Simulation summary

With MACE-MPA-0 (machine-learned potential), we obtain for FeCoNi (I4mm) (at 8 GPa) a V/N of 10.8 A^3/atom.